Calculated properties

DFT-r2SCAN run on Ga₇N₃As₄ (R3, no. 146), sulfur dopant on a nitrogen site, site fraction 1/6 finished: energy of substitution = 0.0 eV
DFT-HSE06 run on Nb₃Se₅ (niobium selenide) (P1, no. 1), sulfur dopant on a selenium site (site 4 of 10), site fraction 1/30 (remark: doubtful: it includes the strain energy of another functional's geometry) finished: energy of substitution = -0.3 eV
DFT-HSE06 run on Rb₂NbBr₂I₄ (C2/m, no. 12), chlorine dopant on an iodine site (3-fold site), site fraction 1/16 (remark: doubtful: it includes the strain energy of another functional's geometry) finished: energy of substitution = -0.8 eV
MACE-MPA-0 (machine-learned potential) run on Co₂HfSi₂ (cobalt hafnium silicide) (I4/mmm, no. 139), antimony dopant on a silicon site, site fraction 1/10 finished: energy of substitution = 2.0 eV
DFT-PBEsol run on tantalum disilicide (P3₂12, no. 153), lithium dopant on a silicon site, site fraction 1/18 finished: energy of substitution = 1.2 eV
r2SCAN+D3(BJ) run on BiTeSe₄ (P-1, no. 2), germanium dopant on a bismuth site, site fraction 1/6 finished: energy of substitution = 0.1 eV
DFT-PBEsol run on Zr2PdAu3 (P4mm), Li substituting for Pd, 1 in 4 finished: energy of substitution = 1.3 eV
DFT-r2SCAN run on VIr₃ intermetallic (Pm-3m, no. 221), tungsten dopant on an iridium site, site fraction 1/24 finished: energy of substitution = 0.7 eV